Computed values

According to r2SCAN, an O atom (bonded to 2 Ga; 1.44 Å from the defect) at interstitial H (charge +1; as a hydroxyl; nearest metals Ga at 2.2 Å, Ga at 2.4 Å, Ga at 2.6 Å, Ga at 3.1 Å and Zn at 3.3 Å) in amorphous Ga-Zn oxide (Ga:Zn = 2:1) (remark: not checked against measurements; a learned potential made the glass; without the cell's charged background, about 0.2 eV higher per unit of positive charge; with the core hole its sign may differ) has an initial-state ΔBE(O 1s) vs. the O mean in the defect-free film of -0.32 eV and an initial-state contribution to the O 1s binding energy shift, referenced to the same atom with no defect present of 0.46 eV. According to r2SCAN, an O atom (bonded to 1 Ga and 2 Zn; to 1 Ga and 3 Zn without the defect; 3.24 Å from the defect) at an O vacancy holding one H (charge -1; as H on metal; the missing O was bonded to 1 Ga and 2 Zn; nearest metals Zn at 1.5 Å, Zn at 2.1 Å, Ga at 2.7 Å, Ga at 2.9 Å and Ga at 3.4 Å) in a-GaZnO (Ga:Zn = 1:1) (remark: not checked against measurements; a learned potential made the glass; metals trap two of the electrons; without the cell's charged background, about 0.2 eV higher per unit of positive charge; with the core hole its sign may differ) has an initial-state ΔBE(O 1s) vs. the O mean in the defect-free film of -0.23 eV and an initial-state contribution to the O 1s binding energy shift, referenced to the same atom with no defect present of -0.05 eV. At the r2SCAN level, an O atom (bonded to 4 In; 3.00 Å from the defect) at an O vacancy holding one H (charge -1; as H on metal; the missing O was bonded to 2 In, 1 Ga and 1 Zn; nearest metals Zn at 2.0 Å, Ga at 2.1 Å, In at 2.3 Å, In at 2.5 Å and In at 3.2 Å) in amorphous indium gallium zinc oxide with an atomic ratio of In:Ga:Zn = 3:1:1 (remark: not checked against measurements; a learned potential made the glass; it may ionize in a larger cell; metals trap two of the electrons, and in HSE06 such forms are almost never as stable as charge +1; without the cell's charged background, about 0.2 eV higher per unit of positive charge; with the core hole its sign may differ) shows an initial-state ΔBE(O 1s) vs. the O mean in the defect-free film of 0.12 eV and an initial-state contribution to the O 1s binding energy shift, referenced to the same atom with no defect present of 0.01 eV. According to r2SCAN, an O atom (bonded to 3 In and 1 Ga; 3.25 Å from the defect) at an O vacancy with one H 6.8 Å away (charge +1; as H on metal; the missing O was bonded to 2 In, 1 Ga and 1 Zn; the metals nearest to the vacant site are Zn at 1.9 Å, In at 1.9 Å, Ga at 2.3 Å, In at 2.5 Å and In at 3.4 Å) in amorphous indium gallium zinc oxide with an atomic ratio of In:Ga:Zn = 3:2:1 (remark: not checked against measurements; a learned potential made the glass; includes a lasting rearrangement of the glass; without the cell's charged background, about 0.2 eV higher per unit of positive charge; with the core hole its sign may differ) has an initial-state ΔBE(O 1s) vs. the O mean in the defect-free film of -0.07 eV and an initial-state contribution to the O 1s binding energy shift, referenced to the same atom with no defect present of 0.62 eV. According to r2SCAN, an O atom (bonded to 4 Zn; 3.12 Å from the defect) at an O vacancy holding one H (charge -1; as H on metal; the missing O was bonded to 4 Zn; nearest metals Zn at 1.8 Å, Zn at 1.8 Å, Zn at 2.0 Å, Zn at 2.2 Å and Ga at 3.1 Å) in amorphous Ga-Zn oxide (Ga:Zn = 1:2) (remark: not checked against measurements; a learned potential made the glass; it may ionize in a larger cell; metals trap two of the electrons, and in HSE06 such forms are almost never as stable as charge +1; without the cell's charged background, about 0.2 eV higher per unit of positive charge; with the core hole its sign may differ) has an initial-state ΔBE(O 1s) vs. the O mean in the defect-free film of 0.08 eV and an initial-state contribution to the O 1s binding energy shift, referenced to the same atom with no defect present of -0.04 eV. According to r2SCAN, an O atom (bonded to 1 In and 2 Ga; 3.29 Å from the defect) at an O vacancy holding one H (charge -1; as H on metal; the missing O was bonded to 2 In and 2 Ga; nearest metals Ga at 1.8 Å, In at 2.4 Å, Ga at 2.5 Å, In at 3.1 Å and In at 3.3 Å) in amorphous indium gallium zinc oxide with an atomic ratio of In:Ga:Zn = 2:3:1 (remark: not checked against measurements; a learned potential made the glass; it may ionize in a larger cell; metals trap two of the electrons, and in HSE06 such forms are almost never as stable as charge +1; without the cell's charged background, about 0.2 eV higher per unit of positive charge; with the core hole its sign may differ) has an initial-state ΔBE(O 1s) vs. the O mean in the defect-free film of 0.05 eV and an initial-state contribution to the O 1s binding energy shift, referenced to the same atom with no defect present of -0.13 eV. According to r2SCAN, an O atom (bonded to 2 In and 1 Ga; 3.51 Å from the defect) at interstitial H (charge +1; as a hydroxyl; nearest metals Zn at 2.4 Å, Ga at 2.5 Å, In at 2.6 Å, In at 2.8 Å and In at 2.9 Å) in amorphous In-Ga-Zn oxide (In:Ga:Zn = 4:1:1) (remark: not checked against measurements; a learned potential made the glass; without the cell's charged background, about 0.2 eV higher per unit of positive charge; with the core hole its sign may differ) has an initial-state ΔBE(O 1s) vs. the O mean in the defect-free film of 0.39 eV and an initial-state contribution to the O 1s binding energy shift, referenced to the same atom with no defect present of 0.23 eV. According to r2SCAN, an O atom (bonded to 4 In; 2.91 Å from the defect) at an O vacancy holding one H (charge -1; as H on metal; the missing O was bonded to 4 In; nearest metals In at 2.0 Å, In at 2.4 Å, Zn at 2.6 Å, In at 2.8 Å and In at 2.8 Å) in amorphous indium gallium zinc oxide with an atomic ratio of In:Ga:Zn = 10:1:1 (remark: not checked against measurements; a learned potential made the glass; it may ionize in a larger cell; metals trap two of the electrons, and in HSE06 such forms are almost never as stable as charge +1; includes a lasting rearrangement of the glass; without the cell's charged background, about 0.2 eV higher per unit of positive charge; with the core hole its sign may differ) has an initial-state ΔBE(O 1s) vs. the O mean in the defect-free film of -0.12 eV and an initial-state contribution to the O 1s binding energy shift, referenced to the same atom with no defect present of -0.06 eV. According to r2SCAN, an O atom (neighbours Zn at 1.87 Å (which has 4 O), Zn at 2.06 Å (4 O), In at 2.17 Å (6 O), Zn at 2.18 Å (4 O); 2.55 Å from the defect) at interstitial H (charge -1; as H on metal; nearest metals Zn at 1.6 Å, Zn at 1.7 Å, In at 2.8 Å, Zn at 2.8 Å and Zn at 3.3 Å) in a-InZnO (In:Zn = 1:2) (remark: not checked against measurements; a learned potential made the glass; usually not the lowest form at this charge; without the cell's charged background, about 0.2 eV higher per unit of positive charge; with the core hole its sign may differ) has an initial-state ΔBE(O 1s) vs. the O mean in the defect-free film of -0.29 eV and an initial-state contribution to the O 1s binding energy shift, referenced to the same atom with no defect present of -0.71 eV. According to r2SCAN, an O atom (bonded to 4 In; 3.06 Å from the defect) at an O vacancy holding two H (charge +2; as one H on metal and a hydroxyl; the missing O was bonded to 3 In and 1 Zn; nearest metals In at 2.1 Å, In at 2.1 Å, In at 2.6 Å, Zn at 2.9 Å and In at 3.2 Å) in amorphous In-Zn oxide (In:Zn = 2:1) (remark: not checked against measurements; a learned potential made the glass; without the cell's charged background, about 0.2 eV higher per unit of positive charge; with the core hole its sign may differ) has an initial-state ΔBE(O 1s) vs. the O mean in the defect-free film of 0.40 eV and an initial-state contribution to the O 1s binding energy shift, referenced to the same atom with no defect present of 0.13 eV. At the r2SCAN level, an O atom (bonded to 1 In and 2 Ga; 3.84 Å from the defect) at interstitial H (charge -1; as a hydroxyl; nearest metals Ga at 2.4 Å, In at 2.5 Å, In at 2.6 Å, Ga at 3.1 Å and In at 3.2 Å) in amorphous In-Ga oxide (In:Ga = 1:1) (remark: not checked against measurements; a learned potential made the glass; metals trap two of the electrons, and in HSE06 such forms are almost never as stable as charge +1; includes a lasting rearrangement of the glass; without the cell's charged background, about 0.2 eV higher per unit of positive charge; with the core hole its sign may differ) shows an initial-state ΔBE(O 1s) vs. the O mean in the defect-free film of 0.48 eV and an initial-state contribution to the O 1s binding energy shift, referenced to the same atom with no defect present of 0.04 eV. According to r2SCAN, an O atom (bonded to 4 In; 3.26 Å from the defect) at an O vacancy holding two H (charge 0; as two H on metals; the missing O was bonded to 4 In; nearest metals In at 2.2 Å, In at 2.2 Å, In at 2.3 Å, In at 2.4 Å and Ga at 3.7 Å) in a-InGaO (In:Ga = 2:1) (remark: not checked against measurements; a learned potential made the glass; with the core hole its sign may differ) has an initial-state ΔBE(O 1s) vs. the O mean in the defect-free film of 0.00 eV and an initial-state contribution to the O 1s binding energy shift, referenced to the same atom with no defect present of -0.05 eV. At the r2SCAN level, an O atom (bonded to 3 Ga; 3.56 Å from the defect) at an O vacancy holding two H (charge 0; as two H on metals; the missing O was bonded to 1 In and 2 Ga; nearest metals Ga at 2.0 Å, In at 2.0 Å, Ga at 2.4 Å, Ga at 3.0 Å and Ga at 3.2 Å) in a-InGaO (In:Ga = 1:5) (remark: not checked against measurements; a learned potential made the glass; with the core hole its sign may differ) shows an initial-state ΔBE(O 1s) vs. the O mean in the defect-free film of -0.04 eV and an initial-state contribution to the O 1s binding energy shift, referenced to the same atom with no defect present of 0.09 eV. At the r2SCAN level, an O atom (bonded to 3 In and 1 Ga; 3.24 Å from the defect) at an O vacancy (charge +2; the missing O was bonded to 1 In and 2 Ga; nearest metals In at 2.1 Å, Ga at 2.2 Å, Ga at 2.4 Å, Ga at 3.0 Å and Ga at 3.7 Å) in a-InGaO (In:Ga = 1:2) (remark: not checked against measurements; a learned potential made the glass; includes a lasting rearrangement of the glass; without the cell's charged background, about 0.2 eV higher per unit of positive charge; with the core hole its sign may differ) shows an initial-state ΔBE(O 1s) vs. the O mean in the defect-free film of -0.14 eV and an initial-state contribution to the O 1s binding energy shift, referenced to the same atom with no defect present of 0.02 eV. At the r2SCAN level, an O atom (bonded to 4 In; 2.77 Å from the defect) at interstitial H (charge -1; as H on metal; nearest metals In at 1.8 Å, In at 1.9 Å, In at 3.0 Å, In at 3.5 Å and Zn at 3.6 Å) in amorphous In-Zn oxide (In:Zn = 5:1) (remark: not checked against measurements; a learned potential made the glass; usually not the lowest form at this charge; without the cell's charged background, about 0.2 eV higher per unit of positive charge; with the core hole its sign may differ) shows an initial-state ΔBE(O 1s) vs. the O mean in the defect-free film of -0.38 eV and an initial-state contribution to the O 1s binding energy shift, referenced to the same atom with no defect present of -0.15 eV. According to r2SCAN, an O atom (bonded to 4 Zn; 2.76 Å from the defect) at an O vacancy with one H 4.0 Å away (charge -1; as H on metal; the missing O was bonded to 4 Zn; the metals nearest to the vacant site are In at 1.9 Å, Zn at 2.0 Å, Zn at 2.0 Å, Zn at 2.0 Å and In at 3.2 Å) in a-InZnO (In:Zn = 1:5) (remark: not checked against measurements; a learned potential made the glass; it may ionize in a larger cell; metals trap two of the electrons, and in HSE06 such forms are almost never as stable as charge +1; without the cell's charged background, about 0.2 eV higher per unit of positive charge; with the core hole its sign may differ) has an initial-state ΔBE(O 1s) vs. the O mean in the defect-free film of 0.39 eV and an initial-state contribution to the O 1s binding energy shift, referenced to the same atom with no defect present of 0.31 eV. According to r2SCAN, an O atom (bonded to 3 In; 2.84 Å from the defect) at interstitial H (charge -1; as H on metal; nearest metals In at 1.8 Å, In at 1.9 Å, In at 2.9 Å, In at 3.2 Å and In at 3.3 Å) in a-InGaO (In:Ga = 3:1) (remark: not checked against measurements; a learned potential made the glass; usually not the lowest form at this charge; without the cell's charged background, about 0.2 eV higher per unit of positive charge; with the core hole its sign may differ) has an initial-state ΔBE(O 1s) vs. the O mean in the defect-free film of -0.67 eV and an initial-state contribution to the O 1s binding energy shift, referenced to the same atom with no defect present of -0.21 eV. According to r2SCAN, an O atom (bonded to 3 Ga; 2.74 Å from the defect) (the higher in shift of 2 such) at interstitial H (charge -1; as H on metal; nearest metals Ga at 1.6 Å, Ga at 1.8 Å, Ga at 2.8 Å, Ga at 2.8 Å and Ga at 3.0 Å) in amorphous-phase Ga2O3 (remark: not checked against measurements; a learned potential made the glass; usually not the lowest form at this charge; includes a lasting rearrangement of the glass; without the cell's charged background, about 0.2 eV higher per unit of positive charge; with the core hole its sign may differ) has an initial-state ΔBE(O 1s) vs. the O mean in the defect-free film of 0.11 eV and an initial-state contribution to the O 1s binding energy shift, referenced to the same atom with no defect present of -0.08 eV. According to r2SCAN, an O atom (bonded to 3 Ga; 3.04 Å from the defect) at interstitial H (charge +1; as a hydroxyl; nearest metals Ga at 2.3 Å, Ga at 2.3 Å, Ga at 2.5 Å, Ga at 3.3 Å and Ga at 3.3 Å) in a-GaZnO (Ga:Zn = 5:1) (remark: not checked against measurements; a learned potential made the glass; without the cell's charged background, about 0.2 eV higher per unit of positive charge; with the core hole its sign may differ) has an initial-state ΔBE(O 1s) vs. the O mean in the defect-free film of 0.37 eV and an initial-state contribution to the O 1s binding energy shift, referenced to the same atom with no defect present of 0.10 eV. According to r2SCAN, an O atom (neighbours Ga at 1.85 Å (which has 3 O), Ga at 1.89 Å (4 O), Ga at 1.90 Å (5 O); 2.15 Å from the defect) at an O vacancy holding one H (charge +1; as H on metal; the missing O was bonded to 3 Ga; nearest metals Ga at 1.7 Å, Ga at 1.9 Å, Ga at 2.4 Å, Ga at 3.6 Å and Ga at 3.8 Å) in amorphous indium gallium zinc oxide with an atomic ratio of In:Ga:Zn = 1:4:1 (remark: not checked against measurements; a learned potential made the glass; without the cell's charged background, about 0.2 eV higher per unit of positive charge; with the core hole its sign may differ) has an initial-state ΔBE(O 1s) vs. the O mean in the defect-free film of 0.48 eV and an initial-state contribution to the O 1s binding energy shift, referenced to the same atom with no defect present of 0.72 eV. According to r2SCAN, an O atom (bonded to 2 In, 1 Ga and 1 Zn; 3.89 Å from the defect) at an O vacancy (charge +2; the missing O was bonded to 3 In and 1 Zn; nearest metals In at 2.1 Å, In at 2.4 Å, In at 2.7 Å, Zn at 2.8 Å and Zn at 3.4 Å) in amorphous indium gallium zinc oxide with an atomic ratio of In:Ga:Zn = 2:1:3 (remark: not checked against measurements; a learned potential made the glass; includes a lasting rearrangement of the glass; without the cell's charged background, about 0.2 eV higher per unit of positive charge; with the core hole its sign may differ) has an initial-state ΔBE(O 1s) vs. the O mean in the defect-free film of 0.56 eV and an initial-state contribution to the O 1s binding energy shift, referenced to the same atom with no defect present of -0.13 eV. At the r2SCAN level, an O atom (bonded to 3 In and 1 Zn; 2.71 Å from the defect) at an O vacancy holding two H (charge +2; as one H on metal and a hydroxyl; the missing O was bonded to 3 In; nearest metals In at 1.9 Å, In at 2.3 Å, In at 2.7 Å, Zn at 3.3 Å and Zn at 3.4 Å) in a-InZnO (In:Zn = 1:1) (remark: not checked against measurements; a learned potential made the glass; includes a lasting rearrangement of the glass; without the cell's charged background, about 0.2 eV higher per unit of positive charge; with the core hole its sign may differ) shows an initial-state ΔBE(O 1s) vs. the O mean in the defect-free film of 0.43 eV and an initial-state contribution to the O 1s binding energy shift, referenced to the same atom with no defect present of 0.29 eV. According to r2SCAN, an O atom (bonded to 2 In and 1 Ga; 2.68 Å from the defect) at an O vacancy with one H 2.0 Å away (charge -1; as H on metal; the missing O was bonded to 3 In; the metals nearest to the vacant site are In at 1.7 Å, In at 1.7 Å, In at 2.2 Å, Ga at 3.6 Å and Ga at 3.6 Å) in amorphous indium gallium zinc oxide with an atomic ratio of In:Ga:Zn = 3:1:2 (remark: not checked against measurements; a learned potential made the glass; metals trap two of the electrons, and in HSE06 such forms are almost never as stable as charge +1; without the cell's charged background, about 0.2 eV higher per unit of positive charge; with the core hole its sign may differ) has an initial-state ΔBE(O 1s) vs. the O mean in the defect-free film of -0.42 eV and an initial-state contribution to the O 1s binding energy shift, referenced to the same atom with no defect present of -0.30 eV. At the r2SCAN level, an O atom (bonded to 2 Ga and 1 Zn; 3.43 Å from the defect) at an O vacancy (charge +2; the missing O was bonded to 1 In and 2 Ga; nearest metals Ga at 2.0 Å, In at 2.6 Å, Zn at 2.8 Å, Ga at 2.8 Å and Ga at 3.2 Å) in reduced-density amorphous InGaZnO4 (ρ = 5.24 g cm⁻³) (remark: not checked against measurements; a learned potential made the glass; includes a lasting rearrangement of the glass; without the cell's charged background, about 0.2 eV higher per unit of positive charge; with the core hole its sign may differ) shows an initial-state ΔBE(O 1s) vs. the O mean in the defect-free film of -0.47 eV and an initial-state contribution to the O 1s binding energy shift, referenced to the same atom with no defect present of 0.08 eV. According to r2SCAN, an O atom (bonded to 1 In, 1 Ga and 1 Zn; to 1 In, 1 Ga and 2 Zn without the defect; 2.80 Å from the defect) at interstitial H (charge +1; as a hydroxyl; nearest metals Ga at 2.4 Å, Zn at 2.4 Å, Ga at 2.9 Å, Zn at 3.0 Å and In at 3.3 Å) in amorphous In-Ga-Zn oxide (In:Ga:Zn = 2:1:2) (remark: not checked against measurements; a learned potential made the glass; without the cell's charged background, about 0.2 eV higher per unit of positive charge; with the core hole its sign may differ) has an initial-state ΔBE(O 1s) vs. the O mean in the defect-free film of -0.13 eV and an initial-state contribution to the O 1s binding energy shift, referenced to the same atom with no defect present of 0.08 eV. At the r2SCAN level, an O atom (bonded to 4 Zn; 3.26 Å from the defect) at an O vacancy holding one H (charge +1; as H on metal; the missing O was bonded to 5 Zn; nearest metals Zn at 1.9 Å, Zn at 2.3 Å, Zn at 2.3 Å, Zn at 2.4 Å and Zn at 2.7 Å) in amorphous Ga-Zn oxide (Ga:Zn = 1:5) (remark: not checked against measurements; a learned potential made the glass; without the cell's charged background, about 0.2 eV higher per unit of positive charge; with the core hole its sign may differ) shows an initial-state ΔBE(O 1s) vs. the O mean in the defect-free film of 0.03 eV and an initial-state contribution to the O 1s binding energy shift, referenced to the same atom with no defect present of -0.07 eV. At the r2SCAN level, an O atom (bonded to 2 Ga and 2 Zn; 3.47 Å from the defect) at an O vacancy holding one H (charge +1; as H on metal; the missing O was bonded to 1 Ga and 3 Zn; nearest metals Zn at 1.8 Å, Zn at 1.8 Å, Zn at 2.7 Å, Zn at 2.9 Å and Ga at 2.9 Å) in amorphous indium gallium zinc oxide with an atomic ratio of In:Ga:Zn = 1:3:6 (remark: not checked against measurements; a learned potential made the glass; includes a lasting rearrangement of the glass; without the cell's charged background, about 0.2 eV higher per unit of positive charge; with the core hole its sign may differ) shows an initial-state ΔBE(O 1s) vs. the O mean in the defect-free film of 0.58 eV and an initial-state contribution to the O 1s binding energy shift, referenced to the same atom with no defect present of -0.14 eV. According to r2SCAN, an O atom (bonded to 2 In, 1 Ga and 1 Zn; to 2 In and 2 Zn without the defect; 3.14 Å from the defect) at an O vacancy holding two H (charge +2; as one H on metal and a hydroxyl; the missing O was bonded to 2 In and 1 Ga; nearest metals Ga at 1.8 Å, In at 2.3 Å, In at 2.4 Å, Zn at 3.4 Å and Zn at 3.7 Å) in amorphous indium gallium zinc oxide with an atomic ratio of In:Ga:Zn = 5:1:6 (remark: not checked against measurements; a learned potential made the glass; without the cell's charged background, about 0.2 eV higher per unit of positive charge; with the core hole its sign may differ) has an initial-state ΔBE(O 1s) vs. the O mean in the defect-free film of 0.41 eV and an initial-state contribution to the O 1s binding energy shift, referenced to the same atom with no defect present of 0.14 eV. According to r2SCAN, an O atom (bonded to 1 In and 3 Ga; 1.83 Å from the defect) at an O vacancy (charge +2; the missing O was bonded to 1 In and 2 Ga; nearest metals In at 2.2 Å, Ga at 2.4 Å, Ga at 2.8 Å, Ga at 2.9 Å and Zn at 3.0 Å) in amorphous In-Ga-Zn oxide (In:Ga:Zn = 1:3:2) (remark: not checked against measurements; a learned potential made the glass; without the cell's charged background, about 0.2 eV higher per unit of positive charge; with the core hole its sign may differ) has an initial-state ΔBE(O 1s) vs. the O mean in the defect-free film of 0.28 eV and an initial-state contribution to the O 1s binding energy shift, referenced to the same atom with no defect present of 0.24 eV. At the r2SCAN level, an O atom (bonded to 2 In and 1 Ga; 2.92 Å from the defect) at interstitial H (charge +1; as a hydroxyl; nearest metals Ga at 2.4 Å, Zn at 2.5 Å, Ga at 2.7 Å, Zn at 2.8 Å and In at 2.9 Å) in amorphous indium gallium zinc oxide with an atomic ratio of In:Ga:Zn = 1:1:2 (remark: not checked against measurements; a learned potential made the glass; without the cell's charged background, about 0.2 eV higher per unit of positive charge; with the core hole its sign may differ) shows an initial-state ΔBE(O 1s) vs. the O mean in the defect-free film of 0.36 eV and an initial-state contribution to the O 1s binding energy shift, referenced to the same atom with no defect present of 0.24 eV.